When CuMnO2 (P-1) is calculated with TPSSh, the net magnetic moment is 0.00 μB per atom.

We ran r²SCAN on NdYIn2Al4 (P4/mmm, tetragonal) and found that its net magnetic moment is 0.40 μB per atom.

When Tl2MnSnTe4 (I-42m, tetragonal) is calculated with GGA-PBEsol, the net magnetic moment is 0.00 μB per atom.

When VAu3 (Pm-3m) (spins parallel) is calculated with WC, the net magnetic moment is 0.84 μB per atom.